Q: What does LDA give for the (11-20) surface of AlBi2TiO6 (#148) (8.3 Å thick film)?
A: The density of states within about 0.2 eV of the Fermi level is 0.156 states/eV per atom.

Q: What does PBE give for the (001) surface plane of B1 CHf (film thickness 9.2 Å)?
A: The density of states within about 0.2 eV of the Fermi level is 0.147 states/eV per atom.

Q: What does PBEsol+D3 give for the (100) surface of CaBe2Ge2 (P4/nmm) (8.1 Å film)?
A: The density of states within about 0.2 eV of the Fermi level is 0.258 states/eV per atom.

Task: estimate the PBEsol result for the (110) surface plane of L10 AuCu (P4/mmm, No. 123) (film thickness 8.0 Å) (remark: doubtful).
Answer: density of states within about 0.2 eV of the Fermi level 0.218 states/eV per atom

Task: estimate the WC result for GeMoSi (I4mm, No. 107).
Answer: density of states within about 0.2 eV of the Fermi level 0.142 states/eV per atom

Task: estimate the r2SCAN result for the (010) surface of Ta2WMo3 (Amm2) (6.9 Å film) (remark: doubtful).
Answer: density of states within about 0.2 eV of the Fermi level 0.899 states/eV per atom

Q: What does PBEsol give for the (101) surface plane of CoNiSi<sub>4</sub> (P4/mmm, No. 123) (film thickness 6.2 Å) (remark: doubtful)?
A: The density of states within about 0.2 eV of the Fermi level is 0.223 states/eV per atom.

Task: estimate the PBEsol result for the (110) surface plane of vacancy-ordered double perovskite Cl<sub>6</sub>Cs<sub>2</sub>W (Fm-3m, No. 225) (film thickness 14.3 Å).
Answer: density of states within about 0.2 eV of the Fermi level 1.421 states/eV per atom

Q: What does rVV10 give for a 2D form of BrY (P-3m1, No. 164) (2 ML)?
A: The density of states within about 0.2 eV of the Fermi level is 1.371 states/eV per atom.

Q: What does PBE give for the (110) surface of CoNiCu (I4mm) (3.5 Å film)?
A: The density of states within about 0.2 eV of the Fermi level is 1.050 states/eV per atom, the spin polarisation near the Fermi level is -63.27 % and the largest spin moment on one atom is 1.857 μB.

Task: estimate the PBE result for the (100) surface plane of TiW<sub>4</sub> (C2/m, No. 12) (film thickness 12.8 Å).
Answer: density of states within about 0.2 eV of the Fermi level 0.683 states/eV per atom

Q: What does PBE give for the (110) surface plane of Ag (Fm-3m, No. 225) (film thickness 7.1 Å) (remark: doubtful)?
A: The density of states within about 0.2 eV of the Fermi level is 0.254 states/eV per atom.

Task: estimate the PBE result for AgAu (R-3m, No. 166).
Answer: density of states within about 0.2 eV of the Fermi level 0.277 states/eV per atom and mean Fermi velocity 12.90 10⁵ m/s

Task: estimate the r²SCAN+rVV10 result for a (110)-oriented film of NiRuSi<sub>2</sub> (slab thickness of about 8 Å).
Answer: density of states within about 0.2 eV of the Fermi level 0.520 states/eV per atom

Q: What does r²SCAN+SOC give for the (100) surface plane of MnP-type IrSi (Pnma, No. 62) (film thickness 11.1 Å)?
A: The density of states within about 0.2 eV of the Fermi level is 0.616 states/eV per atom.

Q: What does PBE give for the (10-10) surface plane of δ′-NNb (P6<sub>3</sub>/mmc, No. 194) (film thickness 7.7 Å)?
A: The density of states within about 0.2 eV of the Fermi level is 0.452 states/eV per atom.

Task: estimate the LDA (VWN) result for the (110) surface plane of Cu (Fm-3m, No. 225) (film thickness 6.3 Å) (remark: doubtful).
Answer: density of states within about 0.2 eV of the Fermi level 0.353 states/eV per atom

Task: estimate the PBEsol result for the (100) surface plane of PbSn<sub>4</sub> (I-4m2, No. 119) (film thickness 7.0 Å).
Answer: density of states within about 0.2 eV of the Fermi level 0.406 states/eV per atom

Task: estimate the r²SCAN+D3(BJ)-ATM result for the (11-20) surface plane of Al<sub>6</sub>LuTh (P-6m2, No. 187) (film thickness 15.7 Å).
Answer: density of states within about 0.2 eV of the Fermi level 0.417 states/eV per atom

Q: What does PBEsol give for the (110) surface of ScAu2In (Fm-3m) (4.7 Å film)?
A: The density of states within about 0.2 eV of the Fermi level is 0.670 states/eV per atom.

Q: What does LDA give for the (010) surface plane of Pt<sub>3</sub>SSe<sub>4</sub>Te (Cm, No. 8) (film thickness 7.6 Å)?
A: The density of states within about 0.2 eV of the Fermi level is 0.520 states/eV per atom.

Task: estimate the AM05 result for HfTa4C5 (C2/m).
Answer: density of states within about 0.2 eV of the Fermi level 0.271 states/eV per atom

Q: What does PBE give for the (001) surface plane of BN<sub>2</sub>Sc (C2/m, No. 12) (film thickness 14.6 Å)?
A: The density of states within about 0.2 eV of the Fermi level is 0.132 states/eV per atom.

Q: What does PBEsol give for the (010) surface plane of orthorhombic P<sub>2</sub>W (film thickness 22.3 Å)?
A: The density of states within about 0.2 eV of the Fermi level is 0.288 states/eV per atom.

Q: What does PW91 give for the (11-20) surface plane of theta-NTa (film thickness 7.3 Å)?
A: The density of states within about 0.2 eV of the Fermi level is 0.517 states/eV per atom.

Q: What does r²SCAN+rVV10 give for the (311) surface plane of Rh (Fm-3m, No. 225) (film thickness 6.8 Å)?
A: The density of states within about 0.2 eV of the Fermi level is 1.563 states/eV per atom.

Task: estimate the r2SCAN result for the (010) surface plane of GePt<sub>2</sub>Si (P2<sub>1</sub>/m, No. 11) (film thickness 3.6 Å).
Answer: density of states within about 0.2 eV of the Fermi level 0.573 states/eV per atom

Task: estimate the r2SCAN result for the (0001) surface plane of hexagonal close-packed Tl (film thickness 13.9 Å).
Answer: density of states within about 0.2 eV of the Fermi level 0.496 states/eV per atom

Q: What does PBE give for the (110) surface plane of CsCl-type HfRu (film thickness 11.4 Å)?
A: The density of states within about 0.2 eV of the Fermi level is 0.579 states/eV per atom.

Q: What does PBEsol give for the (100) surface plane of PtSi<sub>2</sub>Ti (Pmn2<sub>1</sub>, No. 31) (film thickness 4.0 Å)?
A: The density of states within about 0.2 eV of the Fermi level is 0.613 states/eV per atom.

Task: estimate the vdW-DF-C09 result for a 2D form of CNb<sub>2</sub>S<sub>2</sub> (R-3m, No. 166) (1-layer).
Answer: density of states within about 0.2 eV of the Fermi level 0.287 states/eV per atom

Q: What does PBE give for the (100) surface plane of delta-Ni<sub>2</sub>Si (film thickness 7.5 Å)?
A: The density of states within about 0.2 eV of the Fermi level is 0.646 states/eV per atom.